First-principles data

We ran r2SCAN on VCo2Zn (space group Fm-3m) and found that its atomic volume is 11.7 Å3/atom.